DFT results

[DFT (PBEsol)] InGa₄P₂Sb₃ in R3m, rhombohedral (remark: without LO-TO splitting): highest zone-center phonon = 347 cm-1
[DFT (PBEsol)] MoFe₂AlN in P4/mmm, tetragonal (remark: without LO-TO splitting): highest zone-center phonon = 607 cm-1